{"formula": "Sr-Si co-doped h-BN-like AlN (12.5% Sr, 12.5% Si of cation sites), constrained to be planar", "case": "σ = 0, single SQS configuration, Al36Sr6Si6N48", "xc": "PBEsol", "remark": "not checked against measurements", "lattice constant a [Å]": 3.402, "lattice parameter c [Å]": 4.297}
{"formula": "Mn-doped zinc-blende ZnO (8.33% of cations replaced)", "case": "σ = 0, single SQS configuration, Zn44Mn4O48", "xc": "r2SCAN", "remark": "not checked against measurements", "lattice constant a [Å]": 4.567}